Computed values

crystal	symmetry	functional	result
InSnGaF₆	P3	rVV10	elastic constant C13 11.20 GPa; elastic constant C33 17.94 GPa; elastic constant C44 13.11 GPa; Voigt-Reuss-Hill Poisson ratio ν_VRH 0.285; polycrystalline longitudinal elastic wave velocity vl 2.766 km s⁻¹; polycrystalline shear wave velocity 1.517 km s⁻¹
Fe₂Co₃Si	P3̄m1	DFT (PBEsol)	elastic constant C13 133.4 GPa; elastic constant C33 400.9 GPa; elastic constant C44 80.47 GPa; highest spin magnetic moment among all atomic sites 2.718 μB; Voigt-Reuss-Hill Poisson ratio ν_VRH 0.315; polycrystalline longitudinal elastic wave velocity vl 6.484 km s⁻¹
ordered AlAs₀.₄Sb₀.₆	R3m	DFT (PBEsol)	elastic constant C13 32.16 GPa; elastic constant C33 116.5 GPa; elastic constant C44 28.23 GPa; Voigt-Reuss-Hill Poisson ratio ν_VRH 0.271; Vickers hardness (empirical model) 4.832 GPa; polycrystalline longitudinal elastic wave velocity vl 5.004 km s⁻¹
Mg₂RuPtCu₄	I4/mmm	DFT (PBEsol)	elastic constant C13 134.1 GPa; elastic constant C33 187.8 GPa; elastic constant C44 100.5 GPa; highest spin magnetic moment among all atomic sites 0.226 μB; Voigt-Reuss-Hill Poisson ratio ν_VRH 0.328; polycrystalline longitudinal elastic wave velocity vl 4.898 km s⁻¹